| formula | symmetry | case | method | remark | result |
|---|---|---|---|---|---|
| zinc-blende GaP | F-43m | W on Ga's site, charge +1, spin 1, about Td symmetry, nucleus: Ga with 4 P at 2.36 to 2.37 Å, 7.71 Å from the atom with the most spin, mean of 12 alike | DD-PBE0 on HSE06 geometries | - | Voronoi atomic spin population ρ 0.002 electrons |
| monoclinic HfO$_2$ | - | tin-nitrogen pair ($\mathrm{Sn_{Hf}}$–$\mathrm{N_{i}}$), charge +2, spin 1/2, about C1 symmetry, nucleus: Sn with 6 O at 2.03 to 2.29 Å, part of the defect, 3.3 Å from the atom with the most spin | r2SCAN on HSE06 geometries | - | Voronoi atomic spin population ρ 0.005 electrons |
| baddeleyite (ZrO$_2$) | - | zirconium-site iridium ($\mathrm{Ir_{Zr}}$), charge -2, spin 1/2, about C1 symmetry, nucleus: Zr with 7 O at 2.05 to 2.22 Å, 3.58 Å from the atom with the most spin | PBEsol on HSE06 geometries | this charge is never the stable one | Voronoi atomic spin population ρ 0.003 electrons |
| HfZrO4 | Pc | W on Hf's site, polar orthorhombic phase, Hf and Zr in alternate (001) planes, charge +1, spin 1/2, about C1 symmetry, nucleus: Hf with 7 O at 2.02 to 2.26 Å, 3.79 Å from the atom with the most spin | HSE06 | - | Voronoi atomic spin population ρ 0.002 electrons; integrated d spin density inside the atomic PAW sphere 0.002 electrons |
| 3C-SiC | F$\bar{4}$3m | silicon-site nickel ($\mathrm{Ni_{Si}}$), 3C polytype, charge +1, spin 1/2, about C3v symmetry, nucleus: Ni with 4 C at 1.92 to 1.93 Å, part of the defect and with the most spin | PBEsol on HSE06 geometries | - | Voronoi atomic spin population ρ 0.387 electrons |
| cassiterite (SnO$_2$) | - | tin-site manganese ($\mathrm{Mn_{Sn}}$), charge -1, spin 2, about C2h symmetry, nucleus: Sn with 6 O at 2.04 to 2.08 Å, 3.69 Å from the atom with the most spin, mean of 4 alike | r2SCAN on HSE06 geometries | - | Voronoi atomic spin population ρ 0.004 electrons |